First-principles data

amorphous Si55P23La12Ca10 oxide / r2SCAN+rVV10 (remark: a learned potential made the glass) / density: 2.946 g/cm³ / Young's modulus: 60.2 GPa / mean coordination of the cations: 4.53 / mean bond length: 1.859 Å / formation energy: -2.96 eV/atom
non-crystalline Ge$_{37}$Sb$_{14}$Se$_{10}$Te$_{39}$ / r2SCAN+rVV10 (remark: a learned potential made the glass) / density: 5.540 g/cm³ / Young's modulus: 28.8 GPa / mean coordination: 2.97 / mean bond length: 2.709 Å / formation energy: 0.0199 eV/atom
non-crystalline La$_{0.61}$Al$_{0.39}$O$_{1.5}$ / r2SCAN+rVV10 (remark: a learned potential made the glass) / density: 5.299 g/cm³ / Young's modulus: 83.1 GPa / mean coordination of the cations: 5.75 / mean bond length: 2.280 Å / formation energy: -3.54 eV/atom
non-crystalline Al$_{0.54}$Mg$_{0.46}$O$_{1.27}$ / r2SCAN+rVV10 (remark: a learned potential made the glass) / density: 2.999 g/cm³ / Young's modulus: 136 GPa / mean coordination of the cations: 4.56 / mean bond length: 1.907 Å / formation energy: -3.10 eV/atom
amorphous Si53P21Zn19La7 oxide / r2SCAN+rVV10 (remark: a learned potential made the glass) / density: 2.991 g/cm³ / Young's modulus: 60.2 GPa / mean coordination of the cations: 4.16 / mean bond length: 1.758 Å / formation energy: -2.71 eV/atom
amorphous In54Zr26W20 oxide / r2SCAN+rVV10 (remark: a learned potential made the glass) / density: 6.478 g/cm³ / Young's modulus: 97.1 GPa / mean coordination of the cations: 5.76 / mean bond length: 2.090 Å / formation energy: -2.40 eV/atom
non-crystalline Mg$_{0.44}$Al$_{0.3}$B$_{0.26}$O$_{1.28}$ / r2SCAN+rVV10 (remark: a learned potential made the glass) / density: 2.801 g/cm³ / Young's modulus: 106 GPa / mean coordination of the cations: 4.28 / mean bond length: 1.839 Å / formation energy: -2.94 eV/atom
non-crystalline Hf$_{0.85}$Zr$_{0.15}$O$_2$ / r2SCAN+rVV10 (remark: a learned potential made the glass) / density: 8.952 g/cm³ / Young's modulus: 156 GPa / mean coordination of the cations: 6.56 / mean bond length: 2.114 Å / formation energy: -3.72 eV/atom
non-crystalline As$_{42}$Ge$_{24}$Te$_{34}$ / r2SCAN+rVV10 (remark: a learned potential made the glass) / density: 5.176 g/cm³ / Young's modulus: 25.8 GPa / mean coordination: 2.93 / mean bond length: 2.570 Å / formation energy: 0.0853 eV/atom
non-crystalline Ge$_{50}$S$_{17}$Te$_{33}$ / r2SCAN+rVV10 (remark: a learned potential made the glass) / density: 5.024 g/cm³ / Young's modulus: 32.7 GPa / mean coordination: 3.02 / mean bond length: 2.589 Å / formation energy: -0.00911 eV/atom
amorphous Sb16Ge6Te78 / r2SCAN+rVV10 (remark: a learned potential made the glass) / density: 5.750 g/cm³ / Young's modulus: 20.1 GPa / mean coordination: 2.48 / mean bond length: 2.832 Å / formation energy: 0.0615 eV/atom
a-B$_{25}$Co$_{39}$Fe$_{24}$Ti$_{12}$ / r2SCAN meta-GGA (remark: a learned potential made the glass) / density: 7.258 g/cm³ / mean coordination: 12.1 / mean bond length: 2.442 Å / formation energy: -0.119 eV/atom
amorphous Si90Mg10 oxynitride with 6% N / a learned potential / density: 2.333 g/cm³ / number density: 70.11 atoms/nm³ / mean coordination of the cations: 4.043
a-Co$_{58}$Cr$_{10}$Ga$_{17}$Nb$_{15}$ / r2SCAN meta-GGA (remark: a learned potential made the glass) / density: 8.493 g/cm³ / mean coordination: 12.4 / mean bond length: 2.625 Å / formation energy: 0.0473 eV/atom
non-crystalline Sb$_{10}$Se$_{33}$Te$_{57}$ / r2SCAN+rVV10 (remark: a learned potential made the glass) / density: 5.477 g/cm³ / Young's modulus: 18.3 GPa / mean coordination: 2.30 / mean bond length: 2.718 Å / formation energy: 0.0484 eV/atom
non-crystalline As$_{23}$Ge$_{18}$Se$_{40}$Si$_{19}$ / r2SCAN+rVV10 (remark: a learned potential made the glass) / density: 4.084 g/cm³ / Young's modulus: 26.8 GPa / mean coordination: 2.96 / mean bond length: 2.398 Å / formation energy: -0.147 eV/atom